Simulation summary

crystal & system & functional & remark & result \\
\hline
polar Pca2₁ phase of HfO₂ with 6.25 cat.% Ti & one Hf₃₀Ti₂O₆₄ quasi-random supercell as a single-domain (111) film, equibiaxial strain of +1%, Voigt axes set with 1 on the long axis and 3 on the polarization vector counted from the fluorite structure & r2SCAN & not checked against measurements & stiffness tensor element c11 268 GPa; stiffness tensor element c22 385 GPa; stiffness tensor element c33 386 GPa; stiffness tensor element c23 111 GPa; stiffness tensor element c13 60 GPa; stiffness tensor element c12 90 GPa \\
GaN (wurtzite), Sc content 41.7% of cation sites & (0001) film, +1% biaxial strain, one Ga₂₈Sc₂₀N₄₈ SQS, single-domain & PBEsol & not checked against measurements & stiffness tensor element c11 256 GPa; stiffness tensor element c12 133 GPa; stiffness tensor element c13 122 GPa; stiffness tensor element c33 165 GPa; stiffness tensor element c44 77 GPa \\